An In atom (neighbours O at 2.09, 2.12, 2.22 and 2.32 Å; H at 2.13 Å; nearest metal Zn at 3.00 Å; 2.13 Å from the defect) with the most spin in its sphere at an O vacancy holding one H (charge 0; as H on metal; the missing O was bonded to 1 In and 2 Ga; nearest metals Ga at 1.7 Å, In at 2.3 Å, Ga at 2.5 Å, Ga at 3.5 Å and Zn at 3.6 Å) in amorphous InGaZnO4 of low density (5.53 g/cm³) was studied in LAK on r²SCAN geometries (remark: not checked against measurements; a learned potential made the glass; it may ionize in a larger cell; the isotropic part lacks core polarization; this form is never the stable one in HSE06), where its Fermi contact term for ¹¹⁵In equals 3359 MHz, its ¹¹⁵In HFCC (smallest-magnitude principal component) equals 3288 MHz, its ¹¹⁵In hyperfine coupling tensor principal component (intermediate in magnitude) equals 3291 MHz and its principal ¹¹⁵In hyperfine coupling constant of greatest magnitude equals 3498 MHz.